Calculated properties

MACE-MPA-0 (machine-learned potential) run on ZnTiO3 (zinc titanium oxide) (space group Pm-3m, No. 221), at 3 gigapascals finished: incompressibility = 194 GPa
SevenNet-l3i5 (machine-learned potential) run on RuPtO4 (ruthenium platinum oxide) (space group Cmmm, No. 65) finished: incompressibility = 245 GPa
PET-OMat-S (machine-learned potential) run on Mn-Ni-Co compound Mn2NiCo (space group Pmm2, No. 25) finished: incompressibility = 137 GPa
MACE-MPA-0 (machine-learned potential) run on MgLi2P (space group Pnma) finished: incompressibility = 40 GPa
DFT (PBEsol) run on Ni-Zn compound Ni3Zn (space group Pm-3m, No. 221) finished: incompressibility = 200 GPa
r2SCAN meta-GGA run on Pt-Ag compound Pt3Ag (space group Pm-3m, No. 221) finished: incompressibility = 223 GPa
PET-MAD-S 1.6 (machine-learned potential) run on Mg6SeTe5 (space group P-3m1, No. 164) finished: incompressibility = 48 GPa
MACE-MPA-0 (machine-learned potential) run on YCuS2O8 (space group Amm2) (remark: doubtful: it relaxed to a cell whose proportions differ from the given one's by over 8%) finished: incompressibility = 37 GPa
SevenNet-0 (machine-learned potential) run on PdCu5Sn2 (space group Pm) finished: incompressibility = 119 GPa
PET-OMat-S (machine-learned potential) run on Ni-Hg-Sn compound Ni2HgSn (space group P-6m2, No. 187) finished: incompressibility = 107 GPa
DFT-LDA run on Se (space group P3121, No. 152) finished: incompressibility = 39 GPa [expt.: Se (phase not stated): bulk modulus = 9.1 GPa (measurement temperature between 1 and 300 K)]
DFT (PBE) run on NaCl-type YBi finished: incompressibility = 55 GPa
DFT (PBEsol) run on Sc2InGaS6 (scandium indium gallium sulfide) (space group R3, No. 146) finished: incompressibility = 85 GPa
SevenNet-0 (machine-learned potential) run on ordered Mg0.5Zn0.5S (space group P4/mmm, No. 123) finished: incompressibility = 75 GPa
SevenNet-l3i5 (machine-learned potential) run on RuNiSi (space group F-43m) (remark: doubtful: the cell is unstable against strain in DFT) finished: incompressibility = 323 GPa
PBE+D3(BJ) run on Re2SSe3 (space group P3m1) finished: incompressibility = 47 GPa
PET-MAD-S 1.6 (machine-learned potential) run on Ga2In3P3As2 (space group Imm2) finished: incompressibility = 64 GPa
DFT (PBE) run on Sr2ZrMnO6 (strontium zirconium manganese oxide) (space group P4/mmm, No. 123) (remark: not the ground state) finished: incompressibility = 159 GPa
SevenNet-0 (machine-learned potential) run on Li2TaNbSe6 (lithium tantalum niobium selenide) (space group R3, No. 146) finished: incompressibility = 34 GPa
PET-OMAD-S (machine-learned potential) run on In6P5As (space group Pm, No. 6) finished: incompressibility = 63 GPa
PET-OMat-S (machine-learned potential) run on Li2CaSrH6 (lithium calcium strontium hydride) (space group P4/mmm, No. 123) finished: incompressibility = 44 GPa
MACE-MPA-0 (machine-learned potential) run on Pt2Fe3 (space group Immm) finished: incompressibility = 206 GPa
SevenNet-l3i5 (machine-learned potential) run on Hg3Zn2S3Se2 (space group R3m, No. 160) finished: incompressibility = 52 GPa
SevenNet-l3i5 (machine-learned potential) run on ScCu3In2O6 (scandium copper indium oxide) (space group C2/m, No. 12) finished: incompressibility = 122 GPa